With LDA, we obtain for wurtzite GaN co-doped with Zn (8.33% of cation sites) and Hf (8.33% of cation sites) (film orientation (0001), +2% biaxial strain, single quasi-random Ga$_{40}$Zn$_4$Hf$_4$N$_{48}$ supercell, mono-domain) (remark: the same calculation in r2SCAN+rVV10 missed its lab check) an effective thin-film piezoelectric coefficient d$_{33}$,f (substrate-clamped, along the surface normal) of 5.23 pm/V.

With HSE06, we obtain for polar o-ZrO$_2$ co-doped on the cation sublattice with Ba (3.12%) and W (3.12%) (no applied stress, random alloy modelled by one Zr$_{30}$BaWO$_{64}$ SQS, single-domain, axis convention: 1 the longest axis, 3 parallel to P on the fluorite-referenced branch) (remark: not checked against measurements) an effective thin-film piezoelectric constant d33,f, clamped in plane, along c of -5.60 pm/V.